Computed values

Calculations on the γ-TiAl(101) surface with r2SCAN yield a WF of 4.33 eV.
Calculations on the Rb2SiF6(111) surface (Fm-3m, cubic) with band alignment in G0W0 (on r2SCAN's bands) yield a quasiparticle ionisation energy (IE) from G_0W_0 of 11.29 eV and an EA (G0W0, most stable surface) of -1.42 eV.
With r2SCAN, we obtain for Sc5Ir4Ge10 (P4/mbm) a formation energy of -0.72 eV per atom.
Calculations on ZrTaN3 (Pnma, orthorhombic) with r2SCAN yield a formation energy of -1.47 eV per atom.